Within r2SCAN, F1 La1 O3 Si1 (#190) is found to have a lattice contribution to the thermal conductivity at 300 K, maximized over direction (Boltzmann equation, r2SCAN functional) of 2.06 W/m·K.
Ge1 Li2 Sr1 Te4 (#121) was studied in r2SCAN+rVV10, where its lattice contribution to the thermal conductivity at 300 K, maximized over direction (Boltzmann equation, r2SCAN functional) equals 1.38 W/m·K.
As1 Cu1 Ga2 Se2 (#119) was studied in r2SCAN+rVV10, where its lattice contribution to the thermal conductivity at 300 K, maximized over direction (Boltzmann equation, r2SCAN functional) equals 11.76 W/m·K.
Bi1 Ga1 O6 Te1 (#149) was studied in r2SCAN, where its lattice contribution to the thermal conductivity at 300 K, maximized over direction (Boltzmann equation, r2SCAN functional) equals 6.02 W/m·K.
Within r2SCAN, antiperovskite Ca3BiN (#221) is found to have a lattice contribution to the thermal conductivity at 300 K, maximized over direction (Boltzmann equation, r2SCAN functional) of 5.11 W/m·K and a proportion of κ_lat remaining with grain-boundary scattering in 50 nm grains at 300 K (r²SCAN meta-GGA) of 66.2 %.
Within r2SCAN, O6 Sr1 Te1 Zr1 (#149) is found to have a lattice contribution to the thermal conductivity at 300 K, maximized over direction (Boltzmann equation, r2SCAN functional) of 6.06 W/m·K.
Within r2SCAN, LiAg3O4 (P-1) (temperature: 300) (remark: without scattering by electrons; metallic, and in good metals electrons carry most of the heat; the lattice part leaves out scattering by electrons, so may be too high) is found to have a lattice contribution to the thermal conductivity at 300 K, maximized over direction (Boltzmann equation, r2SCAN functional) of 7.44 W/m·K, an isotope-pure κph at T = 300 K, averaged over directions (BTE, r2SCAN) of 6.25 W/m·K, a r2SCAN phonon thermal conductivity in the a direction at 300 K from Boltzmann transport theory of 5.12 W/m·K, a lattice thermal conductivity along the b axis at 300 K (BTE, r2SCAN) of 6.74 W/m·K and a c-axis κ_lat at 300 K from first-principles Boltzmann transport (r²SCAN) of 6.92 W/m·K.
P1 Rb1 Se3 (#152) was studied in r2SCAN+rVV10, where its lattice contribution to the thermal conductivity at 300 K, maximized over direction (Boltzmann equation, r2SCAN functional) equals 0.40 W/m·K.
Within r2SCAN, MgIn2O4 (Imma) is found to have a lattice contribution to the thermal conductivity at 300 K, maximized over direction (Boltzmann equation, r2SCAN functional) of 21.57 W/m·K.
Be2 Cu1 Ga1 Te4 (#121) was studied in r2SCAN+rVV10, where its lattice contribution to the thermal conductivity at 300 K, maximized over direction (Boltzmann equation, r2SCAN functional) equals 22.54 W/m·K.
Al2 C3 N6 (#167) was studied in r2SCAN, where its lattice contribution to the thermal conductivity at 300 K, maximized over direction (Boltzmann equation, r2SCAN functional) equals 18.45 W/m·K.
Within r2SCAN, Cd1 Cu2 Ge1 S3 Te1 (#5) (temperature: 300) is found to have a lattice contribution to the thermal conductivity at 300 K, maximized over direction (Boltzmann equation, r2SCAN functional) of 2.79 W/m·K, an isotope-pure κph at T = 300 K, averaged over directions (BTE, r2SCAN) of 2.68 W/m·K, a four-phonon scattering fraction for heat-carrying modes at 300 K from the Boltzmann transport equation with r2SCAN of 10.9 %, a phonon mean free path at which the normalized cumulative κL reaches 0.5 (BTE with r2SCAN, T = 300 K) of 129.8 nm, a r2SCAN phonon thermal conductivity in the a direction at 300 K from Boltzmann transport theory of 2.78 W/m·K and a lattice thermal conductivity along the b axis at 300 K (BTE, r2SCAN) of 2.68 W/m·K.